{"formula": "tin tungsten selenide SnWSe4", "sg": "P2/m", "xc": "rVV10", "remark": "doubtful: the cell and its end members may not have kept one structure", "mixing energy relative to SnSe2 and WSe2 in the P-3m1 structure [meV/atom]": 7.779}